Computed values

Mo2AlC MAX phase in P63/mmc / r2SCAN / shear modulus: 128 GPa / Young's modulus: 319 GPa
monoclinic Si₃As₂S₃ in No. 5 / r2SCAN / calculated band gap: 2.1 eV
AlMo4N5 in R3m / r2SCAN / formation energy: -0.7 eV/atom
monoclinic TiCF₇ in No. 4 / r²SCAN+U+rVV10 / volume: 12 Å³/atom
trigonal Sr₃RuSb₃ in No. 156 / r2SCAN / volume: 35 Å³/atom
orthorhombic Bi₂CuInO₆ in No. 55 / r²SCAN+rVV10 / volume: 14 Å³/atom
Fe3Rh4In in P4/mmm / r2SCAN / largest atomic moment: 3.46 μB / magnetisation: 0.00 T / size of the spin polarisation at Fermi level: 0.00 % / lead of parallel spins over the best other order: -17 meV per magnetic atom
monoclinic SrIrO₄ in No. 13 / r2SCAN / volume: 14 Å³/atom
4H-BaMnO₃ in No. 194 / r²SCAN+U / shear modulus: 83 GPa / Young's modulus: 206 GPa
orthorhombic Ca₂Y₂O₅ in No. 55 / r2SCAN / density: 4.40 g/cm³ / energy above competing phases: 55 meV/atom / cohesive energy: 6.48 eV/atom
TiTc in Pm-3m / r2SCAN / net magnetic moment: 0.0 μB/atom
Ga6Se in P-1, no spin / r2SCAN / density: 5.77 g/cm³ / cohesive energy: 2.90 eV/atom / states at Fermi level: 0.238 per eV per atom
monoclinic NiSc₂O₄ in No. 14 / r²SCAN+U / largest atomic moment: 1.65 μB / magnetisation: 0.00 T / lead of parallel spins over the best other order: -37 meV per magnetic atom
Ag3ScGeO5 in Cm, no spin / r2SCAN / volume: 13 Å³/atom
triclinic Cu₅InTe₄ in No. 1 / r²SCAN+rVV10 / formation energy: -0.1 eV/atom
Li3HTeO5 in P-1, (100) surface / r2SCAN / surface energy: 0.4 J/m2